crystal  space group  system  expt.  method  remark  result
NbCo2Ag  Pm-3m  -  -  AM05  -  mean density of states in a window of roughly ±0.4 eV centred on EF 0.845 states/eV per atom
LaIrGaSi  Cmcm  -  -  MACE-MPA-0 (machine-learned potential)  -  formation energy from the elements -0.87 eV/atom
tetragonal CaTiO3  I4/mcm  +0.8% uniaxial strain along [100]  unstrained CaTiO3 (perovskite, Pnma): band gap = 3.5 eV (approximate)  HSE06  -  computed bandgap energy 3.78 eV
Mn7Pd9  I4/mmm  at 12 GPa  -  BEEF-vdW  not the ground state  magnetization M 1.94 Bohr magnetons per atom
CrInTe4  P2/m  -4.5% uniaxial strain along [010]  -  LDA  -  magnetization M 0.00 Bohr magnetons per atom
Ba2IrO4  I4/mmm  (001) in-plane biaxial strain of +1%  -  LDA  -  mean density of states in a window of roughly ±0.2 eV centred on EF 0.519 states/eV per atom; energy difference ΔE with respect to the unstrained lattice 2.801 meV atom⁻¹; direction-averaged in-plane stress σip (positive for tension) 3.126 GPa
C8O4Te2  Pnnm  -  -  DD-RSH-CAM  -  computed lowest direct bandgap 2.437 eV
Zr3VSe8  R-3m  -  -  TM  doubtful: it includes the strain energy of another functional's geometry  formation energy from the elements -1.17 eV/atom
LiGeBiSe3  P3m1  -  -  MACE-MPA-0 (machine-learned potential)  -  Voigt–Reuss–Hill shear modulus 14.66 GPa; isotropic Young's modulus in the Voigt–Reuss–Hill (VRH) scheme 38.73 GPa; elastic stiffness constant C11 69.67 GPa; elastic stiffness constant C12 29.98 GPa; elastic stiffness constant C13 22.46 GPa; elastic stiffness constant C33 45.24 GPa
La3In3Se2S4  P1  -  -  GW (G0W0 from r2SCAN)  -  computed lowest direct bandgap 1.894 eV
NiTeBr  C2/m  -  -  rMS-RPBEl  -  mean density of states in a window of roughly ±0.2 eV centred on EF 0.792 states/eV per atom
V2W2Mo3  C2/m  -  -  LDA  -  computed bandgap energy 0.00 eV